trigonal Ta₂N [P-31m], Zn dissolved, rich limits set by the pure elements or spontaneous vacancies, ignoring other compounds by r2SCAN (remark: this method missed its lab check) → equilibrium activation energy of diffusion by Ta vacancies, from its most stable site (Ta-rich) 5.93 eV, equilibrium activation energy of diffusion by Ta vacancies, from its most stable site (N-rich) 4.39 eV
alpha-Al₂O₃, C–Zr complex (C_Al–Zr_Al), charge -1, spin 1/2, about C1 symmetry, nucleus: O with 1 C at 1.28 Å and 3 Al at 1.90 to 2.23 Å, 1.28 Å from the atom with the most spin by HSE06 (remark: this charge is never the stable one; the sign means little, as η is near 1) → quadrupole coupling eQVzz/h of ¹⁷O -4.16 MHz, field-gradient asymmetry η 0.92
heavily Mg-doped 4H-SiC (P6_3mc) with 2.78% substitution on the Si sublattice (1.3×10²¹ cm⁻³), periodic array of neutral dopants, site beside 4 C (quasi-cubic), at the undoped r2SCAN lattice, a competing form, moved to the site beside 4 C (hexagonal), site symmetry 3m by r2SCAN (remark: not checked against measurements) → energy relative to the preferred form with site symmetry 3m 0.06 eV, mean nearest-neighbor distance of Mg 2.094 Å, shortest nearest-neighbor distance of Mg 2.093 Å, longest nearest-neighbor distance of Mg 2.098 Å, displacement of Mg from the lattice site 0.00 Å, magnetic moment per dopant 2 μB
InGaZnO₄ (amorphous, low density, 5.24 g/cm³), O atom (neighbours Ga at 1.82 Å (which has 4 O), In at 2.16 Å (5 O), In at 2.19 Å (6 O); 3.47 Å from the defect) at an O vacancy with one H 2.3 Å away (charge +1; as H on metal; the missing O was bonded to 1 In, 1 Ga and 1 Zn; the metals nearest to the vacant site are In at 2.1 Å, Zn at 2.4 Å, Ga at 3.3 Å, In at 3.5 Å and Zn at 3.7 Å) by LAK on r²SCAN geometries (remark: such values missed their lab check; a learned potential made the glass; includes a lasting rearrangement of the glass; the sign means little, as η is near 1) → quadrupole coupling C_Q of ¹⁷O -4.05 MHz, field-gradient asymmetry η 0.92
W [Im-3m], Cu on W's site at the ⟨100⟩ edge dislocation, Burgers vector ⟨100⟩, line along ⟨011⟩, glide plane (011), one defect per 8.9 Å of line by RPBE on PBEsol geometries (remark: the same calculation in r2SCAN missed its lab check) → binding energy to the dislocation (positive if they attract) 1.95 eV
monoclinic ZrO2 [P21/c], Sr on Zr's site, net spin 1 μB at charge -1 and 0 μB at charge -2 by HSE06 (remark: one charge is never the lowest (negative U)) → mass-weighted displacement ΔQ between the charge states (-1/-2) 2.98 amu^½ Å, largest displacement of an atom between the charge states (-1/-2) 0.29 Å
hexagonal Al₃Ir [P6₃/mmc], unsupported 0.85-nm-thick nanosheet with (11-20) faces, made, 4 atomic layers, 300 K, current along [1-100] by PBEsol + non-self-consistent spin-orbit coupling on rescaled r²SCAN geometries (remark: not checked against measurements) → ballistic conductance per width (Fermi level shifted by -0.2 eV) 4.15 G₀/nm, ballistic conductance per width (Fermi level shifted by -0.1 eV) 5.06 G₀/nm, ballistic conductance per width (Fermi level shifted by +0.1 eV) 4.50 G₀/nm, ballistic conductance per width (Fermi level shifted by +0.2 eV) 4.70 G₀/nm
(0001)-oriented wurtzite-phase ZnO, surface-hydroxylated to 5.6 bridging OH groups/nm², intact adsorbed Cl2, coverage 0.92 per nm² by r²SCAN on r²SCAN+rVV10 geometries (remark: the slab has an unscreened polarization field; partly dissociated, with a bond stretched by over 18%; at best metastable, as a reacted form is lower; a bond of the surface opens) → shift of the vacuum level by the adsorbate (relative to the adsorbate-free surface) 0.76 eV
cleavage of the Si-C bond of Si(OH)₃-CH₂F by water in aqueous solution, with Si(OH)₃-CH₂F as a cluster model of a low-k film as made or after a plasma, 3 further explicit waters, in pure water, an alternative to the lowest path found, associative path by r²SCAN-D4/SMD//B3LYP-D4 (remark: this method missed its lab check) → Gibbs energy barrier at 25 °C (largest rise from the reactants or any minimum reached first) 163.8 kJ/mol
Pt in place of one Si atom in the top plane of the Si-terminated C49-TiSi2(021) surface, axes a < c < b by BEEF-vdW on rescaled rev-vdW-DF2 geometries (remark: the same calculation in rev-vdW-DF2 missed its lab check on pure metals; the real surface would probably be partly covered by its own adatoms) → substitution energy (Pt taken from solid Pt, Si returned to solid Si) -0.24 eV, segregation energy (from the like site 5.4 Å deep, negative if this site is favored) -0.71 eV
a-InGaZnO (In:Ga:Zn = 2:1:1), O atom (bonded to 2 In, 1 Ga and 1 Zn; 2.97 Å from the defect) at an O vacancy with one H 3.4 Å away (charge -1; as H on metal; the missing O was bonded to 3 In and 1 Zn; the metals nearest to the vacant site are Ga at 1.6 Å, In at 1.7 Å, In at 2.4 Å, Zn at 3.0 Å and In at 3.6 Å) by HSE06 on r²SCAN geometries (remark: such values missed their lab check; a learned potential made the glass; metals trap two of the electrons, and in HSE06 such forms are almost never as stable as charge +1; the sign means little, as η is near 1) → quadrupole coupling C_Q of ¹⁷O -1.77 MHz
interstitial Ag atom in borosilicate glass with a B:Si ratio of 4:15, charge +1, Fermi level at mid-gap, mean over cells' lowest sites by r²SCAN+rVV10 on r²SCAN geometries (remark: not checked against measurements; the glass is a bond-switching model) → solution energy (against bulk Ag) 1.79 eV, solution energy (against a free Ag atom) -1.38 eV
cubic Y₂O₃ [Ia-3], Zn dopant on an Y site, charge 0, spin 1/2, on the Y site with 6 O at a mean 2.28 Å, about C1 symmetry, nucleus: O with 1 Zn at 2.21 Å and 3 Y at 2.26 to 2.35 Å, 3.08 Å from the atom with the most spin, mean of 2 alike by HSE06 (remark: a lower, rearranged state exists) → principal ¹⁷O hyperfine value (smallest in size) 1.75 MHz, principal ¹⁷O hyperfine value (middle in size) 1.83 MHz, principal ¹⁷O hyperfine value (largest in size) -13.7 MHz, core-polarization part of the isotropic ¹⁷O hyperfine coupling 4.28 MHz
N₂H₄* → NH₂NH* + H* on Rh(111) precovered with 9.9 CO/nm², 1.01 nm² cell by RPBE//rev-vdW-DF2 → activation barrier from the adsorbed reactant 1.50 eV, reverse activation barrier from the separately adsorbed products 1.22 eV, energy of the transition state less that on the clean surface, both relative to the gas 0.79 eV
HfZrO₄ [Pc], C–W complex (C_O–W_Hf), an ordered alloy, in its lowest form at each charge by HSE06 (remark: the supercell may bias an open shell's anisotropy; not checked against measurements) → slope of the formation energy with tensile biaxial strain in the (001) plane (charge -1, Fermi level at the valence band top) -72 meV/%, slope of the formation energy with tensile strain under uniaxial stress along [100] (charge -1, Fermi level at the valence band top) -8 meV/%
amorphous Ga-Zn oxide (Ga:Zn = 2:1), O atom (bonded to 2 Ga and 1 Zn; 3.53 Å from the defect) at interstitial H (charge -1; as H on metal; nearest metals Ga at 1.6 Å, Zn at 1.8 Å, Zn at 3.0 Å, Ga at 3.4 Å and Ga at 3.4 Å) by LAK on r²SCAN geometries (remark: such values missed their lab check; a learned potential made the glass; usually not the lowest form at this charge) → quadrupole coupling C_Q of ¹⁷O 5.22 MHz